rVV10 gives C3H3BrN2O3 in P21/m an electron band mass of 4.12 m_0. WC predicts that SrAl2As2 in R-3m has an atomic volume of 24.5 Å3/atom. PBEsol+SOC predicts that UFeGa5 in I4/mmm, no. 139 (remark: doubtful: the cells may differ in a second way, such as a distortion that only some of them made, so their differences needn't come from the stated change) has a net magnetization of 0.01 Bohr magnetons per atom. DFT-LDA gives CdAsP in C2 (under an applied pressure of 1 GPa) a density of electronic states g(E) within roughly 0.2 eV on either side of the Fermi level of 0.307 states/eV per atom.